In4TeSe2S (P3m1, #156), Al_In (site 2 of 4), 1/16 substitution | HSE06@PBE | theoretical widest gap near the Fermi level: 0.789 eV | theoretical gap between filled and empty levels: 0.789 eV
MgGeP2 (magnesium germanium phosphide) (I-42d, #122), (110) surface plane, 8.2 Å thin film | PBE | electron affinity: 4.36 eV